First-principles data

crystal & space group & case & theory & result \\
\hline
MgZn$_{2}$S$_{3}$ & I$\bar{4}$m2, #119 & +2.25% shear deformation between [001] and [110] & r2SCAN & mean NN distance 2.353 Å; minimum distance from S to its nearest neighbors 2.338 Å; d$_{max}$ from S to its first coordination shell 2.432 Å \\
Ba$_{3}$B$_{2}$Sn$_{3}$O$_{12}$ & P$\bar{6}$2m, #189 & in the Ba$_{3}$B$_{2}$Ti$_{3}$O$_{12}$ lattice & r2SCAN & mean NN distance 1.811 Å; average of the 6 shortest interatomic distances from the Sn site 2.014 Å \\